SiC (F-43m), under a constant hydrostatic tension of 2 GPa, in tension along [100], other stresses relaxed, stress and strain counted from the hydrostatic state | r2SCAN | strain enthalpy (at 30% tensile strain) 983.5 meV/atom | strain enthalpy (at 32.5% tensile strain) 1132.1 meV/atom | strain enthalpy (at 35% tensile strain) 1283.5 meV/atom | strain enthalpy (at 37.5% tensile strain) 1434.7 meV/atom | strain enthalpy (at 40% tensile strain) 1582.8 meV/atom
tungsten carbide (WC) (P$\bar{6}$m2, no. 187), WC prototype, tensile loading in the [0001] direction at a fixed negative pressure of magnitude 2 GPa, other stresses relaxed, stress and strain referenced to the hydrostatic state | r2SCAN (remark: past the first instability in r2SCAN) | strain enthalpy (at 27.5% tensile strain) 1316.5 meV/atom | strain enthalpy (at 30% tensile strain) 1481.8 meV/atom | strain enthalpy (at 32.5% tensile strain) 1644.4 meV/atom | strain enthalpy (at 35% tensile strain) 1801.9 meV/atom
indium arsenide (InAs) (F$\bar{4}$3m, no. 216), relaxed shear on the (111) plane in the [11$\bar{2}$] direction at a fixed hydrostatic pressure of −2 GPa, stress and strain measured from equilibrium at that pressure | r2SCAN | strain enthalpy (at 21% shear strain) 74.2 meV/atom | strain enthalpy (at 24.5% shear strain) 97.0 meV/atom | strain enthalpy (at 28% shear strain) 121.7 meV/atom | strain enthalpy (at 31.5% shear strain) 147.8 meV/atom | strain enthalpy (at 35% shear strain) 175.0 meV/atom | strain enthalpy (at 38.5% shear strain) 203.2 meV/atom
Al3Sc (Pm-3m), L12 structure, under a constant hydrostatic pressure of 4 GPa, in shear on (111) along [11-2], other stresses relaxed, stress and strain counted from the hydrostatic state | r2SCAN | strain enthalpy (at 1.4% shear strain) 0.9 meV/atom | strain enthalpy (at 3.5% shear strain) 5.6 meV/atom | strain enthalpy (at 7% shear strain) 21.3 meV/atom | strain enthalpy (at 10.5% shear strain) 44.3 meV/atom | strain enthalpy (at 14% shear strain) 71.0 meV/atom | strain enthalpy (at 17.5% shear strain) 98.9 meV/atom
Al (Fm$\bar{3}$m, no. 225), constant hydrostatic P = 8 GPa, tension ∥ [111], other σ$_{ij}$ relaxed, σ and ε referenced to the state under P alone | r2SCAN (remark: past the first instability in r2SCAN) | strain enthalpy (at 17.5% tensile strain) 168.3 meV/atom
intermetallic PtAl$_2$ (Fm$\bar{3}$m, no. 225), CaF2-type, uniaxial tensile stress along [100] superimposed on a fixed hydrostatic pressure of 8 GPa, other stresses relaxed, stress and strain measured from the pressurized state | r2SCAN (remark: past the first instability in r2SCAN) | strain enthalpy (at 55% tensile strain) 1135.5 meV/atom | strain enthalpy (at 57.5% tensile strain) 1223.6 meV/atom | strain enthalpy (at 60% tensile strain) 1310.9 meV/atom | strain enthalpy (at 62.5% tensile strain) 1396.6 meV/atom | strain enthalpy (at 65% tensile strain) 1480.0 meV/atom
intermetallic TaAl$_3$ (I4/mmm, no. 139), D0₂₂ type, tensile loading along [100] superimposed on 4 GPa hydrostatic pressure held fixed, remaining stresses relaxed, stress and strain referred to the pressurized reference state | r2SCAN (remark: past the first instability in r2SCAN) | strain enthalpy (at 13.8% tensile strain) 182.1 meV/atom | strain enthalpy (at 14.6% tensile strain) 200.6 meV/atom | strain enthalpy (at 15% tensile strain) 210.3 meV/atom | strain enthalpy (at 15.6% tensile strain) 223.9 meV/atom | strain enthalpy (at 16.2% tensile strain) 236.4 meV/atom | strain enthalpy (at 17.5% tensile strain) 221.9 meV/atom